Relaxed structures from a DFT study of the gas-phase reaction Mo(cyclo[CH2CHCHCHCHCHCH])(CO)2 + Si(OH)(CH3)(OSiH3)2 → MoH(cyclo[CH2CHCHCHCHCHCH])(OSi(CH3)(OSiH3)2)(CO)2; second reactant: a molecular model of a silanol beside a methyl, surface modeled: a low-k organosilicate

They can include metastable forms and fragments. Learned potentials proposed many of the starting structures.

The reactants' complex (10 C, 18 H, 1 Mo, 5 O and 3 Si atoms, singlet), relaxed in ωB97X-D3(BJ):
37
pbc="F F F"
Mo -0.157 1.303 0.005
C 1.642 1.297 1.458
H 2.02 0.488 2.086
C 0.592 2.08 2.013
H 0.256 1.762 3.004
C -0.19 3.089 1.391
H -1.086 3.392 1.939
C -0.045 3.515 0.05
H -0.841 4.175 -0.308
C 1.304 3.664 -0.638
H 1.987 4.313 -0.059
H 1.15 4.147 -1.613
C 1.919 2.298 -0.869
H 2.363 2.096 -1.847
C 2.207 1.399 0.141
H 2.835 0.541 -0.135
C -1.329 1.739 -1.542
O -2.024 2.072 -2.398
C -1.816 0.703 0.811
O -2.816 0.361 1.294
C -2.28 -1.623 -1.705
H -2.868 -2.552 -1.775
H -2.885 -0.871 -1.182
H -2.075 -1.265 -2.725
Si -0.714 -1.966 -0.818
O 0.35 -0.681 -0.945
H 1.271 -0.892 -1.127
O 0.113 -3.207 -1.492
Si 0.378 -4.761 -1.014
H -0.91 -5.492 -0.904
H 1.062 -4.775 0.306
H 1.242 -5.407 -2.029
O -0.961 -2.313 0.749
Si -0.119 -2.174 2.155
H -0.602 -1.027 2.955
H -0.297 -3.433 2.918
H 1.327 -1.997 1.849

The reactants' complex (10 C, 18 H, 1 Mo, 5 O and 3 Si atoms, singlet), relaxed in ωB97X-D3(BJ):
37
pbc="F F F"
Mo 0.933 -0.931 0.035
C 0.417 -1.061 2.287
H 0.518 -0.28 3.045
C -0.8 -1.072 1.577
H -1.519 -0.294 1.847
C -1.168 -1.904 0.454
H -2.036 -1.541 -0.102
C -0.462 -2.952 -0.096
H -0.835 -3.34 -1.047
C 0.573 -3.767 0.65
H 0.126 -4.286 1.516
H 0.967 -4.541 -0.022
C 1.711 -2.856 1.066
H 2.727 -3.22 0.894
C 1.595 -1.839 2.02
H 2.506 -1.488 2.513
C 2.331 0.41 0.414
O 3.153 1.173 0.674
C 1.972 -1.744 -1.452
O 2.569 -2.297 -2.262
C -0.546 4.78 -0.338
H -1.247 5.201 0.399
H 0.474 5.081 -0.059
H -0.781 5.211 -1.323
Si -0.687 2.946 -0.386
O -0.432 2.329 1.12
H 0.015 1.473 1.121
O 0.381 2.3 -1.432
Si 0.949 0.804 -1.834
H -0.243 -0.039 -0.896
H 0.298 0.353 -3.096
H 2.37 1.046 -2.206
O -2.206 2.557 -0.876
Si -3.173 1.255 -1.019
H -2.619 0.28 -1.998
H -3.319 0.555 0.288
H -4.513 1.697 -1.475
